GGA-PBEsol run on Sr₃STe₂ (space group I4/mmm) finished: static permittivity = 15.8
r²SCAN run on Zn₄SSe₂Te (space group I4̄) finished: static permittivity = 9.7
GGA-PBEsol run on BaCa₃Se₄ (space group P4/mmm), at 4 GPa finished: static permittivity = 13.8
r²SCAN+D3(BJ) run on NaLiCuPS₄ (space group I4̄), +0.8% biaxial strain in the (001) plane finished: static permittivity = 8.5